GaP (F-43m), interstitial Li at the Ga core of the 30° Shockley partial, Burgers vector 1/6⟨112⟩, line along ⟨110⟩, glide plane (111), core structure: glide set, with its core atoms paired along the line, one defect per 15.4 Å of line; DFT (r2SCAN); nearest-neighbour distance of Li in the bulk, charge state +1: 2.39 angstrom; net charge on the lithium atom from Löwdin population analysis, for the bulk defect with total charge +1: 0.77 e